Computed values

Tl2SnO3 in Pnma by DFT (r2SCAN) -> E_form -1.29 eV per atom
Ti2Nb3 in I4/mmm by DFT (r2SCAN) -> E_form 0.07 eV per atom
LiGe3SbTe5 in R3m by r²SCAN+rVV10 -> E_form -0.22 eV per atom
TlHfSe2 in P-3m1 by r²SCAN+rVV10 -> E_form -1.16 eV per atom